At the SevenNet-0 (machine-learned potential) level, NiZnGe (Pmmm, orthorhombic) (remark: without LO-TO splitting) shows a highest-frequency Γ mode without LO–TO splitting of 298 1/cm.

At the DFT-PBEsol level, V2WSi6 (C222, orthorhombic) (remark: without LO-TO splitting) shows a highest-frequency Γ mode without LO–TO splitting of 448 1/cm.

According to rVV10, MgMoSe4 (C2/c, monoclinic) ((010)-plane biaxial strain: -3%) (remark: without LO-TO splitting) has a highest-frequency Γ mode without LO–TO splitting of 304 1/cm.

At the r2SCAN+rVV10 level, W2Mo2SSe7 (P3m1, trigonal) (remark: without LO-TO splitting) shows a highest-frequency Γ mode without LO–TO splitting of 436 1/cm.